Computed values

a-ZrO$_{2}$/Au$_{3}$Rh interface / DFT (r2SCAN) (remark: a learned potential made the glass; this method failed a lab check: effective work function on HfO₂) / effective work function (EWF) 4.885 eV
a-Al$_{2}$O$_{3}$/largely disordered AuLu interface, with 2 O/nm² at the interface / DFT (r2SCAN) (remark: a learned potential made the glass; this method failed its lab check) / effective work function (EWF) 3.216 eV
Hf3Re on amorphous SiO2 / DFT (r2SCAN) (remark: a learned potential made the glass) / effective work function (EWF) 3.596 eV / workfunction of the detached gate metal 3.348 eV / unrelaxed work of adhesion 2.906 J/m2
a-Al$_{2}$O$_{3}$/CaLu interface / DFT (r2SCAN) (remark: a learned potential made the glass; this method failed a lab check: effective work function on HfO₂) / effective work function (EWF) 3.251 eV
a-HfO$_{2}$/crystalline Nb$_{3}$Be interface / DFT (r2SCAN) (remark: a learned potential made the glass; this method failed its lab check) / effective work function (EWF) 3.785 eV
a-Al$_{2}$O$_{3}$/crystalline Cu interface, with 2 O/nm² at the interface / DFT (r2SCAN) (remark: a learned potential made the glass; this method failed its lab check) / effective work function (EWF) 5.017 eV
a-HfO$_{2}$/Ni$_{3}$Mn interface / DFT (r2SCAN) (remark: a learned potential made the glass; this method failed a lab check: effective work function on HfO₂) / effective work function (EWF) 4.289 eV
a-Al$_{2}$O$_{3}$/Y$_{3}$Ag interface / DFT (r2SCAN) (remark: a learned potential made the glass; this method failed a lab check: effective work function on HfO₂) / effective work function (EWF) 3.508 eV
a-Al$_{2}$O$_{3}$/Nb$_{3}$Pb interface / DFT (r2SCAN) (remark: a learned potential made the glass; this method failed a lab check: effective work function on HfO₂) / effective work function (EWF) 4.151 eV
a-ZrO$_{2}$/crystalline Ta$_{3}$Ti interface, with 7 O/nm² at the interface / DFT (r2SCAN) (remark: a learned potential made the glass; this method failed its lab check) / effective work function (EWF) 3.733 eV
a-Al$_{2}$O$_{3}$/Sb$_{3}$In interface / DFT (r2SCAN) (remark: a learned potential made the glass; this method failed a lab check: effective work function on HfO₂) / effective work function (EWF) 4.547 eV
a-ZrO$_{2}$/CaMn interface / DFT (r2SCAN) (remark: a learned potential made the glass; this method failed a lab check: effective work function on HfO₂) / effective work function (EWF) 3.520 eV